Simulation summary

Compound, Space group, Case, Functional, Remark, "Eb(solute–vacancy), with Eb > 0 for attraction [eV]"
hexagonal AlTa₂C, P6₃/mmc, "vacancy-mediated Os diffusion, on Al's site, paired with a vacancy of Al", PBEsol on r²SCAN geometries, not checked against measurements; a lower resting form in this method isn't counted; the host rearranges differently round the pair and the lone vacancy, 0.02
cubic zirconium monocarbide (ZrC), Fm3̄m, "vacancy-mediated Pt diffusion, on C's site, paired with a vacancy of C", RPBE on r²SCAN geometries, not checked against measurements, 0.23
tetragonal Al₃Ru₂, I4/mmm, "vacancy-mediated W diffusion, on Al's site, paired with a vacancy of Al", RPBE on r²SCAN geometries, not checked against measurements, 0.21
RhSi, Pnma, "Au migration by the vacancy mechanism, on Rh's site, paired with a vacancy of Rh, axes b < a < c", RPBE on r²SCAN geometries, not checked against measurements, 0.33